{"formula": "P63mc GaN(11-20) on I-42d CaGeN2(001)", "xc": "r2SCAN+rVV10", "W_sep [J/m2]": 3.18, "smallest cross-interface atomic separation [Å]": 1.89, "interface dipole potential step ΔV [eV]": 1.98}
{"formula": "trigonal La₂O₃(0001) with a Ca₃AsN(110) overlayer", "xc": "r2SCAN+rVV10", "W_sep [J/m2]": 0.825, "smallest cross-interface atomic separation [Å]": 2.27, "interface dipole potential step ΔV [eV]": -0.276}
{"formula": "TiAl(101) bonded to ThO₂(111) (fluorite structure)", "xc": "r2SCAN+rVV10", "remark": "this method failed a lab check: a work of adhesion's change between two substrates", "W_sep [J/m2]": 1.29, "interfacial work of adhesion (bounded above by 2γ of the metal) [J/m2]": 1.29, "Young's contact angle [deg]": 112}
{"formula": "I4/mmm BaO2(001) on Pnma BiCuS2(001)", "xc": "r2SCAN+rVV10", "W_sep [J/m2]": 0.362, "smallest cross-interface atomic separation [Å]": 3.07, "interface dipole potential step ΔV [eV]": -0.272}
{"formula": "CuInSe₂(110) with a SrMg₂As₂(10-11) overlayer, coincidence cell 2", "xc": "r2SCAN+rVV10", "W_sep [J/m2]": 0.542, "smallest cross-interface atomic separation [Å]": 2.45, "interface dipole potential step ΔV [eV]": -1.27}
{"formula": "Fm-3m Pt(111) on R-3m TlBiS2(0001)", "xc": "r2SCAN+rVV10", "remark": "this method failed a lab check: work of separation", "W_sep [J/m2]": 0.929}
{"formula": "Y₂SiO₅(11-1) with a Rh(111) overlayer", "xc": "r2SCAN+rVV10", "remark": "this method failed a lab check: work of separation", "W_sep [J/m2]": 1.30}
{"formula": "Fm-3m Ag(110) on Pnma SrGd2O4(001)", "xc": "r2SCAN+rVV10", "remark": "this method failed a lab check: work of separation", "W_sep [J/m2]": 0.992}
{"formula": "cubic TaN(100) with a Mo₂N(001) overlayer", "xc": "r2SCAN+rVV10", "W_sep [J/m2]": 4.31, "smallest cross-interface atomic separation [Å]": 2.09, "ΔΦ (Mo₂N relative to TaN) [eV]": 0.551}
{"formula": "Imm2 SrSi6N8(100) on R-3m BaNiF6(11-20)", "xc": "r2SCAN+rVV10", "W_sep [J/m2]": 2.75, "smallest cross-interface atomic separation [Å]": 1.59, "interface dipole potential step ΔV [eV]": -0.636}
{"formula": "P-6m2 TaN(10-10) on P21/c HfO2(11-1)", "xc": "r2SCAN+rVV10", "remark": "this method failed a lab check: work of separation", "W_sep [J/m2]": 1.24}
{"formula": "Ca₂Si(001) with an Al(111) overlayer", "xc": "r2SCAN+rVV10", "remark": "this method failed a lab check: work of separation", "W_sep [J/m2]": 1.28}
{"formula": "Fm-3m Ar(110) on R3c BaB2O4(11-20)", "xc": "r2SCAN+rVV10", "W_sep [J/m2]": 0.162, "smallest cross-interface atomic separation [Å]": 3.18, "interface dipole potential step ΔV [eV]": -0.0172}
{"formula": "HfPdSn(110) with a Zn(0001) overlayer", "xc": "r2SCAN+rVV10", "remark": "this method failed a lab check: work of separation", "W_sep [J/m2]": 1.99}
{"formula": "Fm-3m HfN(100) on P63/mmc NiSb(10-10)", "xc": "r2SCAN+rVV10", "W_sep [J/m2]": 1.62, "smallest cross-interface atomic separation [Å]": 2.86, "ΔΦ (HfN relative to NiSb) [eV]": -2.56}
{"formula": "GaSe(0001) [P6₃/mmc] with a K₂O(111) overlayer", "xc": "r2SCAN+rVV10", "W_sep [J/m2]": 0.271, "smallest cross-interface atomic separation [Å]": 3.30, "interface dipole potential step ΔV [eV]": -1.87}
{"formula": "AlP(110) with a SiC(110) [F-43m] overlayer", "xc": "r2SCAN+rVV10", "W_sep [J/m2]": 2.46, "smallest cross-interface atomic separation [Å]": 1.91, "interface dipole potential step ΔV [eV]": 0.309}
{"formula": "P-3m1 SrMg2Sb2(0001) on P21/c ZrO2(110)", "xc": "r2SCAN+rVV10", "W_sep [J/m2]": 1.18, "smallest cross-interface atomic separation [Å]": 1.93, "interface dipole potential step ΔV [eV]": 1.06}
{"formula": "CaZn₂As₂(10-11) with a Ge₃N₄(10-10) overlayer", "xc": "r2SCAN+rVV10", "W_sep [J/m2]": 1.60, "smallest cross-interface atomic separation [Å]": 1.89, "interface dipole potential step ΔV [eV]": 0.506}
{"formula": "Ag₂BaGeS₄(001) with a δ-NbN(100) overlayer", "xc": "r2SCAN+rVV10", "remark": "this method failed a lab check: work of separation", "W_sep [J/m2]": 0.814}
{"formula": "NbSe₂Cl₂ homobilayer", "xc": "r2SCAN+rVV10", "remark": "this method failed a lab check: work of separation", "work of separation W_sep [J/m2]": 0.233}
{"formula": "P6/mmm YB2(10-11) on Ccce AuSn4(010)", "xc": "r2SCAN+rVV10", "W_sep [J/m2]": 1.73, "smallest cross-interface atomic separation [Å]": 2.25, "ΔΦ (YB₂ relative to AuSn₄) [eV]": -1.09}
{"formula": "V(110) with a Pt(111) overlayer, coincidence cell 4", "xc": "r2SCAN+rVV10", "W_sep [J/m2]": 6.72, "smallest cross-interface atomic separation [Å]": 2.53, "ΔΦ (Pt relative to V) [eV]": 0.817}
{"formula": "KMnF₃(100) with a LiCl(100) overlayer", "xc": "r2SCAN+rVV10", "W_sep [J/m2]": 0.552, "smallest cross-interface atomic separation [Å]": 1.93, "interface dipole potential step ΔV [eV]": 0.307}